Simulation summary

Compound, Symmetry, System, Method, Remark, Result
InGaTe2, I4/mcm, +2.4% biaxial strain in the (001) plane, r²SCAN, without LO-TO splitting, top zone-centre optical mode 222 1/cm
Mn₆Ni₂CN, P4/mmm, -, PET-OMat-S (machine-learned potential), -, bulk modulus B_0 93 GPa
In₅GaN₆, Pmm2, -, GGA-PBE, doubtful, Debye temperature derived from elastic moduli 394.0 K
Ti₂Ni₂InP, R3m, -, GW (G0W0 from PBE), -, computed band-gap energy 0.4 eV
manganese monotelluride (MnTe), Cmcm, uniaxial strain ε = +1.2% along [010], MACE-MPA-0 (machine-learned potential), doubtful: it relaxed to a cell whose proportions differ from the given one's by over 8%, energy relative to the unstrained structure 0.472 meV/atom; σ_uniaxial (tensile > 0) 0.524 GPa
cadmium silicon diarsenide (CdSiAs₂), P3m1, at the lattice parameters of PbSiAs₂, DFT-LDA, -, mean NN distance 2.459 Å; average of the 4 shortest interatomic distances from the Cd site 2.592 Å
CoNi₃Si₈, Cmmm, -, GGA-PBE, -, DOS near E_F (about ±0.4 eV) 0.190 states/eV per atom
Zr3Cu2Zn, Fd-3m, -, GGA-PBE, -, DOS near E_F (about ±0.4 eV) 1.005 states/eV per atom